DFT results

* reaction Ni(tmeda)Cl2* → NiCl2* + tmeda* on Ni-terminated δ-Ni2Si(100) (axes b < a < c), tmeda: tetramethylethylenediamine: optB88-vdW//rev-vdW-DF2 (remark: this method puts whole depositions too far uphill) ΔE_rxn (species adsorbed separately) -1.54 eV
* the reaction N(CH3)2* + HCOOH* → HN(CH3)2* + HCOO* on Mo(111): RPBE//rev-vdW-DF2 (remark: not checked against measurements) ΔE_rxn (species adsorbed separately) -0.82 eV
* AlH(CH3)2Cl* + RhCl2* → Al(CH3)2Cl* + RhHCl2* step on the (110) surface of RhAl with mixed Al/Rh termination: rev-vdW-DF2 (remark: this method puts whole depositions too far uphill; a bond is so stretched that an adsorbate may be little more than its pieces) ΔE_rxn (species adsorbed separately) 0.30 eV
* clean Co(0001), reaction CoCp2 → C10H9Co* + H* (by C-H scission; CoCp2 = bis(cyclopentadienyl)cobalt) at a full inhibitor layer of aniline (bound by aniline → C6H6N* + ½ H2; 2.0 per nm²), supercell area of 1.47 nm²: r2SCAN+rVV10 (remark: not checked against measurements; its electronic state is in doubt; the inhibitors move aside, over an unknown barrier) energy of the adsorbed products relative to the separated reactants -1.10 eV
* GaN (0001) face covered with adsorbed hydrogen, reaction GaCH3(g) + H* → GaH(CH3)* (insertion in a surface bond) at a surface Ga atom, H coverage of 3/4 monolayer, surface supercell of 1.05 nm²: RPBE//r2SCAN+rVV10 (remark: not checked against measurements; other bonds change too) energy of reaction, from isolated reactants to product -1.18 eV
* a-Al2O3 slab with 7.2 surface OH per nm², reaction O-H* + AlMe2(OiPr) → O-AlMe2* + iPrOH (AlMe2(OiPr) = isopropoxodimethylaluminium) at a full inhibitor layer of aniline (bound by aniline + OH* → C6H6N* + H2O; 4.5 per nm²), supercell area of 1.11 nm²: r2SCAN+rVV10 (remark: not checked against measurements; one patch of a glass that a learned potential made; the slab has a lower form) energy of the adsorbed products relative to the separated reactants -0.65 eV, reaction energy from the separated reactants to the separated products -0.61 eV
* a-HfO2 slab with 6.7 surface OH per nm², reaction Hf(NEtMe)4 → HfC12H32N4(H)* (in which the surface's O-H bond parts, with what it took from the surface in brackets; Hf(NEtMe)4 = tetrakis(ethylmethylamido)hafnium) at a full inhibitor layer of (dimethylamino)trimethylsilane (bound by SiMe3(NMe2) + H* → SiC3H9* + C2H7N; 2.5 per nm²), less one molecule per cell,, supercell area of 1.19 nm²: r2SCAN+rVV10 (remark: not checked against measurements; a product has no bond to the surface, and might desorb; one patch of a glass that a learned potential made) energy of the adsorbed products relative to the separated reactants -1.03 eV
* reaction Rh(EtCp)(cod)* → Rh(cyclo[CH2CH2CHCHCH2CHCHCH])(EtCp)* + H* on Rh(111), cod: 1,5-cyclooctadiene: rev-vdW-DF2 (remark: this method puts whole depositions too far uphill) ΔE_rxn (species adsorbed separately) -1.77 eV
* splitting of chemisorbed CH3Cl into adsorbed CH3 and a chlorine adatom on Al-terminated Al3Ta(110): RPBE//rev-vdW-DF2 (remark: not checked against measurements) ΔE_rxn (species adsorbed separately) -1.72 eV
* c-[C(C(CH2)(CH3))CHCHC(CH3)(O)CHCH]* + O* → c-[C(C(CH)(CH3))CHCHC(CH3)(O)CHCH]* + OH* on Ru(10-11): RPBE//rev-vdW-DF2 (remark: not checked against measurements) ΔE_rxn (species adsorbed separately) 0.62 eV
* the reaction cyclo[CH(SiH)CHCHCHCH]* → (Cp)* + SiH* on Si-terminated Mo3Si(110): optB88-vdW//rev-vdW-DF2 (remark: not checked against measurements) ΔE_rxn (species adsorbed separately) -0.19 eV
* TiN(100), N/Ti-terminated: CO* → C* + O*: RPBE//rev-vdW-DF2 (remark: not checked against measurements) ΔE_rxn (species adsorbed separately) 0.78 eV
* bare C54-TiSi2(001), reaction Si(nPr)(OMe)3 → C6H15O3Si* + H* (by C-H scission; Si(nPr)(OMe)3 = trimethoxy(propyl)silane), 1.57 nm² cell: optB88-vdW//r2SCAN+rVV10 (remark: not checked against measurements; the slab has a lower form) energy of the adsorbed products relative to the separated reactants -1.16 eV
* the reaction NHN* → NH* + N* on N-terminated ε-TaN(10-11): r2SCAN+rVV10//rev-vdW-DF2 (remark: not checked against measurements) ΔE_rxn (species adsorbed separately) -1.65 eV
* Si32C16O48H32 model of organosilicate glass (SiCOH) in which one bridge in four is CH2, reaction Si-C + H2 → Si-H + H-C of one molecule with one Si-C bond, single site chosen for a low-energy transition state: bond length 1.86 Å, Si under attack with 1 O and 3 C neighbors, departing C with 2 H and 2 Si neighbors and angles to the bond of 99°, 107° and 132°: r2SCAN+rVV10 (remark: this method missed its lab check on reaction energies; the glass is a bond-switching model) reaction energy relative to the gas-phase molecule and the pristine glass (negative = exothermic) 0.39 eV
* dissociation of adsorbed CHC into adsorbed C2 and H on the Co/Si-terminated CoSi(100) surface: r2SCAN+rVV10//rev-vdW-DF2 (remark: not checked against measurements; the slab's lower magnetic state isn't used) ΔE_rxn (species adsorbed separately) 0.34 eV
* hydrogenated amorphous silicon carbonitride (a-SiCN:H, 39 at.% H, Si36N22C28H54 cell), reaction Si-N + NH3 → Si-NH2 + H-N of one molecule with one Si-N bond, arithmetic mean across 3 typical bonds: rev-vdW-DF2 on r2SCAN+rVV10 geometries (remark: the same calculation in r2SCAN+rVV10 missed its lab check on reaction energies; the glass is a bond-switching model; at some sites the attacked bond doesn't fully break) reaction energy relative to the gas-phase molecule and the pristine glass (negative = exothermic) 1.12 eV
* amorphous MgSiO3 network, reaction Mg-O + H2O → Mg-OH + H-O of one molecule with one Mg-O bond, one typical site: 1.99 Å bond, attacked Mg with 5 O neighbors, leaving O with 1 Si and 2 Mg neighbors, angles to the bond 121° and 145°: rev-vdW-DF2 on r2SCAN+rVV10 geometries (remark: the same calculation in r2SCAN+rVV10 missed its lab check on reaction energies; a learned potential made the glass; other bonds change too; the search is unsure in glasses with a metal; the attacked bond doesn't fully break; the product is barely a minimum) reaction energy relative to the gas-phase molecule and the pristine glass (negative = exothermic) 0.62 eV
* amorphous MoO3 with 4.1 OH per nm² (a model of molybdenum's native oxide), reaction [C2H5O]* + Hf(NMe2)4 → NMe2* + [C2H5O]Hf(NMe2)3 (Hf(NMe2)4 = tetrakis(dimethylamido)hafnium) at a full inhibitor layer of ethanol (bound by EtOH + OH* → C2H5O* + H2O; 3.4 per nm²), less one molecule per cell,, 1.46 nm² cell: optB88-vdW//r2SCAN+rVV10 (remark: not checked against measurements; one patch of a glass that a learned potential made) energy of the adsorbed products relative to the separated reactants -2.18 eV, reaction energy from the separated reactants to the separated products -0.78 eV
* reaction Al(dmap)* → Al* + dmap* on Al/Ni-terminated NiAl(110), dmap: 1-dimethylamino-2-propoxide: rev-vdW-DF2 (remark: this method puts whole depositions too far uphill) ΔE_rxn (species adsorbed separately) 1.22 eV
* formation of Mo(HCl)(NH)Cl4* from Mo(NH2)Cl5* on the Mo/N-terminated (001) surface of β-Mo2N: r2SCAN+rVV10//rev-vdW-DF2 (remark: this method puts whole depositions too far uphill; may include the slab's own magnetism) ΔE_rxn (species adsorbed separately) 0.61 eV
* the reaction hfac* → CF3C(O)CC(CF3)O* + H* on Ir(111), hfac: hexafluoroacetylacetonate: rev-vdW-DF2 (remark: not checked against measurements) ΔE_rxn (species adsorbed separately) -0.09 eV
* bare Si(100), with buckled dimers (p(2×2)), reaction Si2H6 → SiH3* + SiH3*, 1.18 nm² cell: optB88-vdW//r2SCAN+rVV10 (remark: not checked against measurements) energy of the adsorbed products relative to the separated reactants -2.48 eV
* the reaction SiCl3F* → SiCl2F* + Cl* on Ru/Si-terminated CsCl-type RuSi(110): r2SCAN+rVV10//rev-vdW-DF2 (remark: not checked against measurements) ΔE_rxn (species adsorbed separately) -0.95 eV
* amorphous Si3N4 with 4.3 NH2 and 4.3 NH per nm², carrying the product of N-H* + Ru(EtCp)(dmpd) → N-Ru(EtCp)* + Hdmpd, reaction Ru(EtCp)* + H2 → RuH* + EtCpH, supercell area of 1.16 nm²: optB88-vdW//r2SCAN+rVV10 (remark: not checked against measurements; its edge-sharing tetrahedra may be unusually reactive; one patch of a glass that a learned potential made; the precursor's own reaction is doubtful; the reference surface relaxed to a lower form; the slab has a lower form; the surface rearranged as it relaxed) energy of the adsorbed products relative to the separated reactants 0.53 eV, reaction energy from the separated reactants to the separated products 3.12 eV, desorption energy E_des of the gas-phase product 2.59 eV
* reaction SiH4* + F* → SiH3* + HF* on Mo/Si-terminated tetragonal MoSi2(110): r2SCAN+rVV10//rev-vdW-DF2 (remark: not checked against measurements) ΔE_rxn (species adsorbed separately) 1.02 eV
* otherwise bare Si(001)-(2×1), reaction SiH2Cl* → SiH2* + Cl* (decomposition of an adsorbed fragment; the group's Cl moves to a surface Si atom that is three or more bonds from its site, and its Si atom bonds to a surface Si atom that is two bonds from its site) at the two atoms of one dimer (Ge-SiH2Cl and Ge-Cl), surface supercell of 2.36 nm²: rev-vdW-DF2//r2SCAN+rVV10 (remark: not checked against measurements) reaction energy to the product, at the best site found -0.76 eV
* splitting of chemisorbed Si3H8 into adsorbed SiH3SiH2SiH2 and a hydrogen adatom on Si-terminated NiSi2(111): r2SCAN+rVV10//rev-vdW-DF2 (remark: not checked against measurements) ΔE_rxn (species adsorbed separately) -0.94 eV
* reaction iPr-amd* → CH3CH(CH3)NC(CH2)NCH(CH3)CH3* + H* on Si-terminated CoSi2(111), iPr-amd: N,N'-diisopropylacetamidinate: optB88-vdW//rev-vdW-DF2 (remark: not checked against measurements) ΔE_rxn (species adsorbed separately) 0.18 eV
* a-Ta2O5 slab with 4.7 surface OH per nm², reaction O-H* + Ru(dmbd)(CO)3 → O-Ru(CO)3(dmbd·H)* (Ru(dmbd)(CO)3 = tricarbonyl(2,3-dimethylbutadiene)ruthenium), supercell area of 1.27 nm²: optB88-vdW//r2SCAN+rVV10 (remark: not checked against measurements; one patch of a glass that a learned potential made; the slab has a lower form) E(adsorbed products) − E(separated reactants), with the surface annealed -1.33 eV
* hydroxylated (-111) surface of monoclinic ZrO2, with 4.5 bridging OH groups per nm², reaction [C2H3O2]* + MoCl5 → Cl* + [C2H3O2]MoCl4* at a full inhibitor layer of acetic acid (bound by AcOH + OH* → C2H3O2* + H2O; 4.5 per nm²), supercell area of 1.33 nm²: HSE06-D3(BJ)//r2SCAN+rVV10 (remark: not checked against measurements; in the adsorbed product the ligand only bridges to the surface; other bonds change too) energy of the adsorbed products relative to the separated reactants -1.13 eV
* amorphous SiO2 with an areal OH density of 4.1 groups/nm², reaction O-H* + (O)2WCl3* → (O)3WCl2* + HCl (later ligand exchange; following O-H* + WCl5 → O-WCl4* + HCl and then O-H* + O-WCl4* → (O)2WCl3* + HCl; the grafted W is bonded to two O of the surface), surface supercell of 1.45 nm²: HSE06-D3(BJ)//r2SCAN+rVV10 (remark: not checked against measurements; one patch of a glass that a learned potential made) energy of reaction to the separated products, best of the sites examined 1.02 eV